First-principles data

formula & symmetry & functional & remark & result \\
\hline
Mn3B & I-42m & MACE-MPA-0 (machine-learned potential) & - & C44 141.4 GPa; Hill-averaged Poisson ratio 0.253; polycrystalline longitudinal sound velocity 7.183 km s⁻¹; transverse sound velocity v$_t$ of the polycrystalline aggregate 4.133 km s⁻¹; Debye temperature from elastic constants 647.4 K \\
MgMoZr$_2$ & P4/mmm, no. 123 & SOGGA11 & doubtful: it relaxed to a cell whose proportions differ from the given one's by over 8% & C44 -30.18 GPa \\
ordered InP$_{0.2}$As$_{0.8}$ & R$\bar{3}$m, no. 166 & PET-OMAD-S (machine-learned potential) & - & C44 46.56 GPa; Hill-averaged Poisson ratio 0.323; polycrystalline longitudinal sound velocity 3.915 km s⁻¹; transverse sound velocity v$_t$ of the polycrystalline aggregate 2.000 km s⁻¹; Debye temperature from elastic constants 237.5 K \\
Ag$_5$Mg$_4$Ta & P4/mmm, no. 123 & PET-OMat-S (machine-learned potential) & - & C44 57.29 GPa; Hill-averaged Poisson ratio 0.340; polycrystalline longitudinal sound velocity 3.850 km s⁻¹; transverse sound velocity v$_t$ of the polycrystalline aggregate 1.897 km s⁻¹; Debye temperature from elastic constants 241.1 K \\